Crystal & Space group & System & Functional & Remark & Result \\
\hline
I6NiSn & #146 & - & DFT (LDA) & doubtful: the gap is so narrow that the bands may be inverted & orientationally averaged effective hole mass (harmonic average) 0.992 m₀ \\
Sr2HfTiO6 & P4/mmm & - & PBEsol+U & doubtful & orientationally averaged effective hole mass (harmonic average) 1.323 m₀ \\
Al2Ga2N5Sc & #160 & under an applied pressure of 10 GPa & DFT (LDA) & - & orientationally averaged effective hole mass (harmonic average) 0.671 m₀ \\
InN4Sc2Y & #119 & - & DFT-PBE & - & orientationally averaged effective hole mass (harmonic average) 0.409 m₀ \\
COSSi2 & #9 & [010] axis strained uniaxially by -2.4% & WC & - & orientationally averaged effective hole mass (harmonic average) 1.152 m₀ \\
alpha-quartz GeO2 & P3221 & +2% biaxial strain in the (0001) plane & revPBE & doubtful & orientationally averaged effective hole mass (harmonic average) 3.874 m₀ \\
HfS6Sn2 & #164 & (0001)-plane biaxial strain: -2% & PBE+D3(BJ) & - & orientationally averaged effective hole mass (harmonic average) 0.382 m₀; elastic strain energy 9.355 meV per atom; direction-averaged in-plane stress σip (positive for tension) -3.423 GPa \\
Ge2Pt3SiTi3 & #119 & (001)-plane biaxial strain: +3% & DFT-PBE & - & orientationally averaged effective hole mass (harmonic average) 0.664 m₀; elastic strain energy 17.25 meV per atom; direction-averaged in-plane stress σip (positive for tension) 5.271 GPa \\
CdHgO8W2 & #3 & - & DFT-PBE & - & orientationally averaged effective hole mass (harmonic average) 1.113 m₀ \\
AsGa3In4P6 & #160 & - & LAK & - & orientationally averaged effective hole mass (harmonic average) 0.306 m₀ \\
SrAl2ZrO6 & R32 & - & DFT-PBE & doubtful & orientationally averaged effective hole mass (harmonic average) 1.971 m₀ \\
β-Li2O3Ti & #15 & - & DFT-PBE & doubtful & orientationally averaged effective hole mass (harmonic average) 1.596 m₀ \\
Ga2InLuO6 & #146 & - & DFT-PBEsol & doubtful & orientationally averaged effective hole mass (harmonic average) 2.586 m₀ \\
Ge2SeTe & Cm & - & DFT-r2SCAN & doubtful & orientationally averaged effective hole mass (harmonic average) 0.222 m₀ \\
SnO2 & - & sheet, +1% uniaxial strain in its plane, at right angles to a shortest lattice vector & rSCAN & doubtful & orientationally averaged effective hole mass (harmonic average) 3.528 m₀ \\
C5Si4Sn & #160 & (0001)-plane biaxial strain: +1.5% & DFT-PBEsol & - & orientationally averaged effective hole mass (harmonic average) 0.614 m₀; elastic strain energy 7.703 meV per atom; direction-averaged in-plane stress σip (positive for tension) 7.122 GPa \\
O6Si2Ti & #5 & (100)-plane biaxial strain: +0.5% & DFT-r2SCAN & - & orientationally averaged effective hole mass (harmonic average) 2.665 m₀ \\
Al2MgO6Sn & #155 & under an applied pressure of 8 GPa & DFT (LDA) & - & orientationally averaged effective hole mass (harmonic average) 0.716 m₀ \\
MoTe4W & - & isolated sheet, +1.2% equibiaxial in-plane strain & revTPSS & - & orientationally averaged effective hole mass (harmonic average) 0.510 m₀ \\
In2N5Sc3 & #166 & - & DFT-PBEsol & - & orientationally averaged effective hole mass (harmonic average) 0.399 m₀ \\
O8Si3Sn & #5 & under an applied pressure of 3 GPa & DFT (LDA) & - & orientationally averaged effective hole mass (harmonic average) 2.110 m₀ \\
PbZnTe2 & R3m & - & DFT-PBEsol & - & orientationally averaged effective hole mass (harmonic average) 0.378 m₀ \\
Zr2S3Se & - & sheet, -0.8% biaxial strain in its plane & GLLB-SC & doubtful & orientationally averaged effective hole mass (harmonic average) 0.596 m₀ \\
BiSSbTe2 & #160 & (0001)-plane biaxial strain: +2% & PBE+D3(BJ) & - & orientationally averaged effective hole mass (harmonic average) 0.138 m₀; elastic strain energy 5.272 meV per atom; direction-averaged in-plane stress σip (positive for tension) 1.409 GPa \\